Simulation summary

Formula; Space group; System; Method; Result
cubic Zr2Rh6B; Fm-3m, no. 225; -; DFT (r2SCAN); "ρ 10.46 g/cm3; decomposition energy (negative if stable) -110 meV/atom; cohesive energy 6.46 eV/atom; DOS at the Fermi level 0.66 per eV per atom"
tetragonal MgAu2O4; I41/a, no. 88; -; hybrid DFT (HSE06); E_f -0.75 eV/atom
trigonal La6AgIn3Te14; P3, no. 143; temperature: 300; DFT (r2SCAN); "phonon thermal conductivity κph in the direction where it is highest, from the Boltzmann equation with r2SCAN at room temperature 0.53 W/(m·K); κL (avg., isotopically pure, 300 K, r2SCAN-BTE) 0.50 W/(m·K); relative weight of four-phonon processes in the scattering of heat-conducting phonons at room temperature (r2SCAN Boltzmann transport) 9.2 %; mean free path above which phonons carry half of the heat at room temperature (Boltzmann transport, r²SCAN) 32.6 nm; aa component of the lattice thermal conductivity tensor at room temperature (BTE with r2SCAN force constants) 0.53 W/(m·K); κph(300 K) parallel to b from the Peierls–Boltzmann equation at the r²SCAN level 0.53 W/(m·K)"
orthorhombic Sr2YO3; Immm, no. 71; -; r2SCAN+rVV10; "spectral width of the transparent region above the lowest plasmon frequency 2.84 eV; width of the hyperbolic energy window 0.00 eV; chroma C* 102; L* colour parameter 79; a* (CIE 1976 L*a*b*) 5; CIELAB yellow-blue coordinate b* 102"
orthorhombic MgAl2Nb4O10; Pnnm, no. 58; -; hybrid DFT (HSE06); calculated smallest direct gap 2.12 eV
trigonal YCuZnAs2; P3m1, no. 156; temperature: 900, bands: hse06, carriers: electrons, doping: 19; r2SCAN's bands fitted to HSE06's (with spin-orbit coupling); Eg used (HSE06+SOC) 0.38 eV
trigonal Pt5Al2O4; P-3m1, no. 164; -; r2SCAN, intrinsic part, bands filled at 300 K; "collinear spin Hall conductivity from r2SCAN with spins parallel to the spin current 678 ħ/e S/cm; spin Hall conductivity (r2SCAN) 540 ħ/e S/cm"
hexagonal Mo5SiP4; P-6m2, no. 187; -; DFT (r2SCAN); bulk elastic modulus 225 GPa
tetragonal Bi2ThO4Cl2; I4/mmm, no. 139; -; hybrid DFT (HSE06); "calculated smallest direct gap 3.87 eV; ρ 8.10 g/cm3; decomposition energy (negative if stable) 33 meV/atom"
CaCoTi2O6; R3; -; r2SCAN+U; lowest optical phonon frequency at Γ 173 cm-1
tetragonal Li4Au2InSn; P-4m2, no. 115; -; r2SCAN, from the optical spectrum; plasma frequency of the Drude term 6.36 eV
monoclinic Ni2Rh2Ir; C2/m, no. 12; -; r2SCAN+rVV10; "average interband ε2 from 800 to 2500 nm 95.3; ⟨σ_abs⟩/V over the 700–1350 nm band for a small sphere in H₂O 1.8 μm² per μm³; ⟨σ_abs⟩/V over the 400–700 nm band for a small sphere in H₂O 7.6 μm² per μm³"
ZnHfN2; R-3m; -; DFT (r2SCAN); average volume per atom 13.8 Å3/atom
(20-25) hexagonal WRe2C2 surface; P63/mmc, no. 194; -; DFT (r2SCAN); surface energy per unit area 3.86 J/m2
monoclinic NaWO2N; C2/c, no. 15; gap: G0W0; the Bethe-Salpeter equation (on r2SCAN's bands); "Bethe-Salpeter binding energy Eb of the first singlet exciton 1.286 eV; first bright exciton energy above S1 0.000 meV; energy of the first non-dark singlet exciton relative to the lowest singlet 0.000 meV; first bright exciton's total oscillator strength 6.76 per nm³; f_osc (first bright exciton, optimal polarization) 20.3 per nm³; E(S1) − E(T1) 255.1 meV"
La2HPO2; Cmcm; -; r2SCAN+D4; E_f -2.51 eV/atom